Simulation summary

Formula  Symmetry  System  Method  Remark  p contribution to the site's PAW-sphere spin magnetisation [electrons]
ferroelectric orthorhombic HfO<sub>2</sub>  -  scandium incorporated on the hafnium sublattice complexed with silicon incorporated on the hafnium sublattice, charge 0, spin 1/2, about C1 symmetry, nucleus: O with 1 Si at 1.77 Å, 1 Sc at 2.57 Å and 1 Hf at 2.65 Å, with the most spin  hybrid DFT (HSE06)  a lower, rearranged state exists; the electron may be partly the host's own  0.647
alpha-Al2O3  R-3c  Ca on Al's site next to N on O's site, charge -1, spin 1/2, about C1 symmetry, nucleus: O with 4 Al at 1.85 to 1.97 Å, 2.63 Å from the atom with the most spin  hybrid DFT (HSE06)  -  0.019
m-ZrO<sub>2</sub>  -  carbon incorporated on the oxygen sublattice complexed with scandium incorporated on the zirconium sublattice, charge +1, spin 1, on the O site with 3 Zr at a mean 2.09 Å, about C1 symmetry, nucleus: O with 4 Zr at 2.12 to 2.33 Å, 2.59 Å from the atom with the most spin  hybrid DFT (HSE06)  -  0.023